According to r2SCAN+rVV10, an isolated GaN(10-10) slab of 6 cation planes built from the P6_3mc wurtzite phase (2×1 cell, with 1 NH3 taken up on each face per 33 Å² cell) (remark: not checked against measurements) has a mean bond length of surface nitrogen with 3 cation neighbours of 1.87 Å, a Bader partial charge averaged over surface nitrogen atoms bridging 3 cations of -1.56 e, a mean bond length of surface nitrogen with 4 cation neighbours of 1.95 Å, a Bader partial charge averaged over surface nitrogen atoms bridging 4 cations of -1.60 e, a mean bond distance from surface NH to its 3 neighbouring cations of 1.94 Å and an average Bader charge on surface NH groups coordinated to 3 metal atoms of -1.07 e. At the r2SCAN+rVV10 level, a free-standing (0001) film of 7 cation layers cut from wurtzite (P63mc) AlN (2×2 cell, with 3 × (OH⁻ added on the positive face and H⁺ added on the negative face) per 33 Å² cell) (remark: not checked against measurements) shows a mean d(M–N_3c) at the P⁻ surface of 1.81 Å, a mean net atomic charge from Bader analysis for nitrogen bonded to 3 cations on the face at the negative end of the polarisation of -2.36 e, a mean distance from NH to its 3 neighboring cations at the surface with negative polarization charge of 1.90 Å and an average Bader charge of NH coordinated to 3 cations on the negatively polarized surface of -1.63 e.